Computed values

hexagonal SSeSnZn [P6_3mc, no. 186], -1% biaxial strain in the (0001) plane by rev-vdW-DF2 → calculated minimum vertical band gap 0.951 eV
triclinic Br5Cs2Li2Na [P1, no. 1], +3% uniaxial strain along [100] by hybrid DFT (HSE06) → calculated minimum vertical band gap 5.405 eV
monoclinic Cl2HfI4Zr [C2, no. 5] by HSE06+D3(BJ) (remark: doubtful) → calculated minimum vertical band gap 0.730 eV
Cd3Hg3S2Te4 [Pm] by PBE0 → calculated minimum vertical band gap 0.918 eV
Na2TlAsO4 [I-42m] by DSH → calculated minimum vertical band gap 5.835 eV
trigonal Al5InPSb5 [P3m1, no. 156], on the lattice of InGa5PSb5 by hybrid DFT (HSE06) → calculated minimum vertical band gap 0.413 eV
triclinic C20H14F4O4 [P-1, no. 2], at 1 GPa by HSE06+D3(BJ) → calculated minimum vertical band gap 3.520 eV
tetragonal AlIn4P3Sb2 [I-4m2, no. 119] by DFT (r2SCAN) → calculated minimum vertical band gap 0.624 eV
monoclinic Al2Cl2SSe [Pm, no. 6], +2.4% uniaxial strain along [010] by MN12-SX → calculated minimum vertical band gap 4.755 eV, hole conductivity effective mass (directional harmonic mean) 2.011 m_0, optical transition energy (median) 8.887 eV
rhombohedral Lu6MoO12 [R-3], on the lattice of Y6MoO12 by hybrid DFT (HSE06) → calculated minimum vertical band gap 3.794 eV
BaGa2B2Se7 [R32] by WC → calculated minimum vertical band gap 1.117 eV
rhombohedral H3LiNa2O3W [R3, no. 146] by DSH → calculated minimum vertical band gap 6.406 eV